Computed values

Crystal; Space group; System; Theory; Density of states within about 0.4 eV of the Fermi level [states/eV per atom]
Sr₂Pd₃ZnSi₄; C222, #21; point defect Pb_Si (site 3 of 3), 1 in 12; GGA-PBEsol; 0.400